Computed values

According to optB88-vdW, a (001)-oriented surface of rock-salt ZrN [Fm$\bar{3}$m, no. 225] (20.5 Å film) has an electronic density of states near the Fermi level (within about 0.2 eV) of 0.346 states/eV per atom.
At the PBEsol level, a (010) film of FeSb$_{2}$ (about 13 Å thick, with P for the outermost Sb) shows an electronic density of states near the Fermi level (within about 0.2 eV) of 0.587 states/eV per atom, a spin polarization P close to the Fermi level of -13.98 % and a largest single-site spin moment (m$_{max}$) of 0.728 μ_B.